Calculated properties

Calculations on KSb4F13 (#82) with r2SCAN yield a largest component of the Pockels tensor of 11.4 pm/V, a (n³r)_max of 47.2 pm/V and a maximum electro-optic figure of merit n³r/ε (ε along the field) of 2.58 pm/V.

Calculations on Cs2KMoF6 (Fm-3m) with r²SCAN+U and HSE06 yield a static k value of 7.2.

With r2SCAN, we obtain for CdSiN2 (#33) (temperature: 600 K) an ω at 50% κ_ph accumulation (100 nm grains) of 79 cm^-1 and an ω at 90% κ_ph accumulation (100 nm grains) of 420 cm^-1.

With r²SCAN+rVV10 and r²SCAN, we obtain for TlNb2PS10 (#7) (remark: signs depend on the cell's orientation) a d11 coefficient of 8.9 pC/N, a d12 coefficient of -4.1 pC/N, a d13 coefficient of 0.0 pC/N, a d15 coefficient of 0.8 pC/N, a d24 coefficient of 3.5 pC/N and a d26 coefficient of -14.2 pC/N.

Calculations on Zn4SiS6 (#9) with r2SCAN yield a C46 of -2.9 GPa.

Calculations on Hf3Ni4Sb2As2 (I-42m) (at 300 K) with r2SCAN yield a lattice thermal conductivity along the a axis of 6.7 W/mK, a κ_L,b of 6.7 W/mK and a LTC along the c-axis of 6.2 W/mK.

With r²SCAN+rVV10, we obtain for Sr3AlAs3 (#64) (temperature: 300 K) a lattice contribution to the thermal conductivity of 1.8 W/mK, a κ_L (isotopically pure) of 1.8 W/mK, a lattice thermal conductivity at a grain size of 100 nm of 1.3 W/mK, a phononic thermal diffusivity of 1.3 mm²/s, a C_V per unit volume of 1.38 MJ/(m³ K) and a heat-capacity-weighted anharmonic linewidth (% of frequency) of 1.4.

With r2SCAN, we obtain for CuTi2O2(PO4)2 (#14) (temperature: 300 K) a lattice contribution to the thermal conductivity of 3.7 W/mK, a κ_L (isotopically pure) of 3.7 W/mK, a lattice thermal conductivity at a grain size of 100 nm of 3.0 W/mK, a phononic thermal diffusivity of 1.6 mm²/s, a C_V per unit volume of 2.35 MJ/(m³ K) and a heat-capacity-weighted anharmonic linewidth (% of frequency) of 2.2.